- trigonal Zr5Ge3O [P-31m], hafnium replacing zirconium (Hf_Zr) (8-fold site), 1 in 30: PBEsol energy of substitution 0.18 eV
- cubic Cs2MoBr6 [Fm-3m], aluminum replacing molybdenum (Al_Mo), 1 in 4: r2SCAN+D3(BJ) energy of substitution -1.47 eV
- Pt3Al [I4/mcm], Mo substituting for Al, 1 in 8: r²SCAN energy of substitution 1.85 eV
- rhombohedral LaBiAl2O6 [R3], titanium replacing bismuth (Ti_Bi), 1 in 4: PBEsol energy of substitution -2.33 eV
- rhombohedral Sc2VAlO6 [R3], germanium replacing aluminum (Ge_Al), 1 in 4: r2SCAN+rVV10 energy of substitution 4.60 eV
- orthorhombic Na3NpO4 [Fmmm], nitrogen replacing oxygen (N_O) (site 2 of 3), 1 in 16: PBEsol energy of substitution 3.51 eV
- orthorhombic In4Al3As7 [Imm2], sulfur replacing arsenic (S_As) (next to 3 Al and 1 In), 1 in 14: r2SCAN+D3(BJ)+SOC (remark: doubtful: it includes the strain energy of another functional's geometry) energy of substitution 0.24 eV
- wurtzite-stannite Cu2HgSiS4, antimony replacing sulfur (Sb_S) (site 3 of 3), 1 in 16: PBEsol energy of substitution 2.09 eV